Within DFT (r2SCAN), TiMoGe4 [P2/c] is found to have a mean radius of the first coordination shell around the germanium site of 2.853 Å.

ZnGeO3 [Cm] was studied in DFT (PBE), where its mean radius of the first coordination shell around the germanium site equals 1.911 Å.